formula & symmetry & functional & rigidity modulus [GPa] & Young modulus [GPa] & ν & density [g/cm^3] & K [GPa] & A^U \\
\hline
LaHfO2N (lanthanum hafnium oxynitride) & I212121 & r²SCAN & 99.7 & 254 & 0.27 & 8.68 & 184 & 0.11 \\
TaRuRh2 intermetallic & P4/mmm & r²SCAN & 161 & 407 & 0.27 & 14 & 291 & 0.61 \\
ZrCuAl2 intermetallic & R-3m & r²SCAN & 92.0 & 223 & 0.21 & 5.41 & 129 & 0.03 \\
Zn2NBr & Pna21 & r²SCAN & 24.3 & 62.8 & 0.29 & 5.17 & 48.6 & 0.77 \\
TlMgF3 & Pm-3m & r²SCAN & 42.3 & 108 & 0.28 & 6.98 & 80.4 & 0.10 \\
Sc2IrIn8 & P4/mmm & r²SCAN & 28.8 & 76.8 & 0.33 & 8.15 & 76.7 & 0.25 \\
Zr12Zn3In & P4/mmm & r²SCAN & 50.0 & 128 & 0.28 & 6.97 & 97.8 & 0.44 \\
Fe3Al13 & R3c & r²SCAN & 73.0 & 184 & 0.26 & 3.77 & 126 & 0.13 \\